Calculated properties

| Formula | Symmetry | System | Functional | Remark | Vacancy–solute binding energy, positive for attraction [eV] |
|---|---|---|---|---|---|
| TiSi2 | Cmcm | Be migration by the vacancy mechanism, on Si's site, paired with a vacancy of Si, axes a < c < b | PBEsol on r2SCAN geometries | not checked against measurements | -0.21 |